Calculated properties

At the DFT (PBEsol) level, ZrO2 (polar orthorhombic Pca2₁) doped with Sc on 6.25% of the cation sublattice and charge-balanced by vacancies on 1.56% of O sites ((111) film, equibiaxial strain +2%, one SQS realization (Zr30Sc2O63), lowest unconstrained path found for polarization switching in 32 f.u.) (remark: not checked against measurements) shows an energy barrier for polarization reversal of 12.0 meV per formula unit.
According to HSE06 ΔSCF, an O atom (bonded to 1 Si at 1.64 Å and 2 Hf at 2.07 to 2.31 Å; 1.4 Å into the amorphous HfO2 from the SiO2/HfO2 interface nearest the channel's upper face) in a stack of Al-doped HfO2/SiO2 dielectric stack on the (001) surface of silicon (remark: atoms' shifts narrowly missed their lab check; one small model of the interface; includes this model's interface dipole) has an O 1s XPS chemical shift referenced to the mean line in the interior of the amorphous SiO2 above the channel of -0.14 eV.
According to optB88-vdW//rev-vdW-DF2, the reaction Ir(MeCp)(cod)(g) + 9/2 CH3OH(g) → Ir(s) + 7 C2H4(g) + 9/2 HCHO(g) (cod: 1,5-cyclooctadiene) (remark: this method missed its lab check, putting depositions too far uphill) has an E_elec(products) − E_elec(reactants) of 6.44 eV, a ΔrG at 200 °C, pi = 1 bar for every gas of 0.69 eV, a ΔrG at 300 °C, pi = 1 bar for every gas of -0.33 eV and a ΔrG at 400 °C, pi = 1 bar for every gas of -1.34 eV.
At the transition-state theory on HSE06-D3(BJ)//r2SCAN+rVV10 (no better than guessing on published processes) level, the initial uptake of MoCl5 after the inhibitor bis(dimethylamino)dimethylsilane (100 Pa; a full layer wherever it stays) on amorphous Si3N4 with NH2 and NH site densities of 4.3 and 4.3 nm⁻², respectively, vs. amorphous SiO2 with an OH site density of 4.1 nm⁻² (at 10 Pa precursor) (remark: r2SCAN+rVV10 missed its lab check on sticking probabilities; first steps on ideal surfaces, not a film's selectivity; one patch of a glass that a learned potential made; the slab has a lower form; this approach missed its lab check on selectivity) shows an orders of magnitude by which the uptake rate on Si3N4 exceeds that on SiO2 at 250 °C of 8.8.
According to ωB97M-V//ωB97X-D3(BJ), the gas-phase dissociation SnMe2Br2⁻ → SnMeBr2 + CH3⁻ (remark: not checked against measurements) has a D(0 K) of 4.14 eV.
According to harmonic transition-state theory on RPBE//rev-vdW-DF2, the reaction Al(CH3CH(CH2)CH3)3* → Al(CH3CH(CH2)CH3)2* + CH3CH(CH2)CH3* on Al-terminated θ-CuAl2(001) precovered with 1.1 acac per nm² (1.83 nm² cell, acac: acetylacetonate) (remark: the barrier may be too high, as the path starts above the reactants' lowest state; the layer rearranges into a higher form than its reference, and a lower one may exist; may be too fast, as any rise to the separated fragments isn't counted) has a log10 γ (reaction probability per gas-phase collision with the surface, no blocking by the layer, 300 °C) of -16.6.
At the B2GP-PLYP-D3(BJ)//ωB97X-D3(BJ) level, the gas-phase dissociative ionization e⁻ + Se(vinyl)Cl → Se(vinyl) + Cl⁺ + 2 e⁻ (remark: not checked against measurements) shows a thermochemical reaction threshold ΔE(0 K) of 15.37 eV.
At the LAK on r2SCAN geometries level, 3C-SiC:B (F-43m, [B] = 1.5×10²¹ cm⁻³, 3.12% of Si sites) (neutral dopants on a regular lattice, r2SCAN cell of the dopant-free crystal, SOC off) (remark: not checked against measurements) shows a band velocity at EF normalised to the undoped value after correction for band folding by the dopant array of 1, a fraction of spectral weight remaining in the unfolded band at the Fermi surface (FS) of 95 %, a relative B weight in the band's Fermi-surface states of 1.9 % and a host band weight on the substitution site before doping (at the Fermi surface) of 0.9 %.
According to rev-vdW-DF2//r2SCAN+rVV10, HfCl4 adsorbed on a full inhibitor layer of bis(dimethylamino)dimethylsilane (bound by SiMe2(NMe2)2 → SiC4H12N* + C2H6N*; 1.3 per nm²) on bare TiSi2(001) in the C54 phase (1.57 nm² supercell) (remark: not checked against measurements; it binds more strongly between the inhibitors; the slab has a lower form) has an adsorption energy for molecular (undissociated) adsorption, negative if favorable of -0.32 eV.
At the PBE0-D3(BJ)//ωB97X-D3(BJ) level, gaseous MoClBr3 (name: tribromochloromolybdenum) (remark: the singlet is spin-contaminated, so the true gap is probably about twice this) shows a triplet-to-singlet electronic energy change of 0.35 eV.
At the r2SCAN with spin–orbit coupling + Boltzmann transport with a constant mean free path level, LuPdSn (space group P-62m) (r2SCAN-relaxed structure) (remark: the same calculation in r2SCAN missed its lab check; so anisotropic that a polycrystal's value can lie far from the mean) shows an apparent carrier conc. n_Hall at 295 K (from magnitude of avg. RH) of 0.720 ×10²² cm⁻³ and a Hall mobility per nm of mean free path at 295 K of 3.88 cm²/Vs.
According to r2SCAN meta-GGA, an In atom (bonded to 6 O at 2.07 to 2.62 Å) in amorphous In-Ga-Zn oxide (In:Ga:Zn = 3:1:2) (defect-free, quenched sample 6) (remark: such values missed their lab check, which had only other elements; a learned potential made the glass) has an indium-115 quadrupolar coupling C_Q of -210 MHz and an EFG asymmetry parameter η of 0.85.
According to r2SCAN+rVV10, layered hexagonal Al0.83Sc0.17N doped with 8.33 cat% In, held flat (fully relaxed, single Al36Sc8In4N48 SQS) has an effective coordination number around Al of 4.5, an average bond distance of Al to its bonded neighbors of 1.966 angstrom, an effective coordination number around In of 4.9, an average bond distance of In to its bonded neighbors of 2.152 angstrom, an effective coordination number around Sc of 4.9 and an average bond distance of Sc to its bonded neighbors of 2.103 angstrom.
At the r2SCAN meta-GGA level, ZrO2 (polar orthorhombic Pca2₁) doped with Ba on 3.12% of the cation sublattice and charge-balanced by vacancies on 1.56% of O sites (at zero stress, single quasirandom Zr31BaO63 supercell without domain walls, tensor axes: 1 long axis, 3 along P (P = 0 in fluorite)) (remark: not checked against measurements) shows a 33 component of the piezoelectric strain tensor d of -1.7 pm/V, a 31 component of the piezoelectric strain tensor d of -3.8 pm/V, a 32 component of the piezoelectric strain tensor d of -4.0 pm/V, a 15 component of the piezoelectric strain tensor d of -4.3 pm/V, a 24 component of the piezoelectric strain tensor d of 7.8 pm/V and a d33,f piezo coefficient of a clamped thin film (c-axis direction) of -3.99 pm/V.
According to PBEsol on r2SCAN+rVV10 geometries, rutile TiO2 with 1 Mg_Ti and 2 H_i per 8-f.u. cell (lowest-energy configuration in the search, zero-stress geometry, symmetry Cm, a ≤ b along the parent rutile axes) (remark: not checked against measurements) has a mean Born dynamical charge of oxygen in the a direction of -2.61 e, a mean Born charge of oxygen in the b direction of -2.66 e, an average Born effective charge of O along the c axis of -3.19 e, a mean Born dynamical charge of hydrogen in the a direction of 0.78 e, a mean Born charge of hydrogen in the b direction of 0.54 e and an average Born effective charge of H along the c axis of 0.41 e.
According to transition-state theory on optB88-vdW//r2SCAN+rVV10, tricarbonyl(trimethylenemethane)ruthenium adsorbed on a full inhibitor layer of (tert-butyl)(dimethylamino)dimethylsilane (bound by SiMe2(tBu)(NMe2) + H* → SiC6H15* + C2H7N; 2.1 per nm²) on a-SiO2 with an OH site density of 4.1 sites/nm² (1.45 nm² supercell) (remark: not checked against measurements; one patch of a glass that a learned potential made; the slab has a lower form; with estimated vibrations) has an Ea(molecular desorption, 250 °C) in the Arrhenius rate law of 0.79 eV, a log10(k_des/s⁻¹) for molecular desorption at 150 °C of 8.1, a log10(k_des/s⁻¹) for molecular desorption at 250 °C of 9.9 and a log10(k_des/s⁻¹) for molecular desorption at 350 °C of 11.1.